1. FeIr2Rh [I4/mmm], (100) surface, 5.7 Å film: PBEsol density of states within about 0.2 eV of the Fermi energy 1.442 states/eV per atom, spin polarization near EF -7.29 %, highest spin moment of any atom 2.935 μB
2. Nb2Se [P4/nmm], two-dimensional (2D) nanosheet, 3 layers: r2SCAN+D3(BJ) density of states within about 0.2 eV of the Fermi energy 0.578 states/eV per atom
3. HfNi6Ge6 [P6/mmm], (10-11) surface, 7.6 Å film: vdW-DF-cx density of states within about 0.2 eV of the Fermi energy 0.796 states/eV per atom
4. Ag3Sn [P63/mmc], (0001) surface, 4.7 Å film: PBEsol (remark: doubtful: the k-mesh, or the interpolation on it, may be too coarse) density of states within about 0.2 eV of the Fermi energy 0.457 states/eV per atom
5. Zr2Co2Au [P4/mbm], (100) surface, 3.4 Å film: PBEsol density of states within about 0.2 eV of the Fermi energy 1.100 states/eV per atom, spin polarization near EF -14.78 %, highest spin moment of any atom 0.459 μB
6. Fe2Co3Ni2 [C2/m], (100) surface, 11.5 Å film: HSE06 density of states within about 0.2 eV of the Fermi energy 0.268 states/eV per atom, spin polarization near EF -19.24 %, highest spin moment of any atom 3.426 μB
7. Fe2MnGeN [I4/mcm], (100) surface, 7.7 Å film: HSE06 (remark: not the ground state) density of states within about 0.2 eV of the Fermi energy 0.260 states/eV per atom, spin polarization near EF -2.03 %, highest spin moment of any atom 3.215 μB
8. WCu4Al3, (110) film, about 8 Å thick: HSE06 density of states within about 0.2 eV of the Fermi energy 0.171 states/eV per atom
9. Mn2Ge [I4/mmm], (001) surface, 12.3 Å film: r²SCAN (remark: doubtful) density of states within about 0.2 eV of the Fermi energy 0.502 states/eV per atom, spin polarization near EF -44.30 %
10. Ta2Fe3Co, thin film exposing the (10-10) face, about 12 Å thick (on the ordered crystal's own axes): r²SCAN density of states within about 0.2 eV of the Fermi energy 0.956 states/eV per atom, spin polarization near EF 3.78 %, highest spin moment of any atom 2.964 μB
11. Ti3WRu4 [R-3m], (11-20) surface, 4.3 Å film: PBEsol density of states within about 0.2 eV of the Fermi energy 0.835 states/eV per atom
12. ScHfCo2 [P4/mmm], (110) surface, 6.6 Å film: r²SCAN (remark: doubtful) density of states within about 0.2 eV of the Fermi energy 0.586 states/eV per atom
13. Ta3WMo [C2/m], (100) surface, 13.1 Å film: r2SCAN+SOC density of states within about 0.2 eV of the Fermi energy 0.930 states/eV per atom
14. V5Ru2 [C2/m]: LDA density of states within about 0.2 eV of the Fermi energy 0.674 states/eV per atom
15. Co3PtNi2 [C2/m], (100) surface, 11.4 Å film: PBEsol density of states within about 0.2 eV of the Fermi energy 1.175 states/eV per atom, spin polarization near EF -68.48 %, highest spin moment of any atom 1.922 μB
16. Sr2Ag2In, thin film exposing the (101) face, about 9 Å thick (on the ordered crystal's own axes), with Ba for the outermost Sr: r²SCAN density of states within about 0.2 eV of the Fermi energy 0.643 states/eV per atom